We ran r2SCAN on Tm2RuB6 (Pbam) (remark: metallic, and in good metals electrons carry most of the heat) and found that its bulk over shear modulus is 1.08, its longitudinal sound speed is 7.35 km/s, its transverse sound speed is 4.73 km/s, its mean sound speed is 5.20 km/s, its Debye temperature is 711 K and its minimum lattice thermal conductivity is 2.0 W/(m K).

We ran r2SCAN on Ba2Pt4InSb3 (P-4m2) and found that its volume is 24.2 Å³ per atom.